First-principles data

1. Hf3 Se8 Zr1 in P2/m, #10: HSE06 average volume per atom 25.1 A^3/atom
2. InZrCu4 in F-43m: PET-OMat-S (machine-learned potential) G_VRH 32.67 GPa, modulus of elasticity (Hill average) 89.91 GPa, elastic stiffness coefficient c11 142.0 GPa, elastic stiffness coefficient c12 110.1 GPa, elastic stiffness coefficient c44 52.59 GPa, νH 0.376
3. Ba1 Hf1 O8 P2 in P-3m1, #164, -0.75% biaxial strain in the (0001) plane: revPBE0 calculated minimum vertical band gap 7.209 eV
4. Al4 In2 N3 P3 in Cm, #8: HSE06 calculated energy band gap 0.99 eV
5. BeCN2 in I-4m2, +1.5% biaxial strain in the (001) plane: TASK calculated energy band gap 4.84 eV
6. Ba1 Ir1 La1 in P3m1, #156: PBEsol direction-averaged ρλ 36.08 10⁻¹⁶ Ω m², in-plane ρ0 × λ (⊥ c) 32.15 10⁻¹⁶ Ω m², ρ0λ along c 47.76 10⁻¹⁶ Ω m², νH 0.317, speed of sound (longitudinal, polycrystalline) 2.198 km/s, polycrystalline transverse sound velocity 1.138 km/s
7. CdZn2STe2 in I-4m2, +3% uniaxial strain along [001], other dimensions held: Stillinger-Weber (force field) strain energy 6.314 meV per atom, longitudinal stress in uniaxial tension (+) or compression (−) 2.459 GPa
8. Au4 Mg1 Y1 in F-43m, #216: PBEsol ΔHf -0.53 eV per atom
9. Ca5 Se4 Te1 in Immm, #71: MACE-MPA-0 (machine-learned potential) bulk modulus B0 45 GPa
10. F2 O2 Pt1 in P-1, #2: LDA+U hole effective mass (harmonic mean over directions) 2.877 m_e
11. F1 Nb1 O4 Zr1 in P222_1, #17: PBEsol ΔHf -3.12 eV per atom
12. Ge7 Si1 in P3m1, #156: HSE06 (remark: doubtful: it includes the strain energy of another functional's geometry) ΔHf 0.01 eV per atom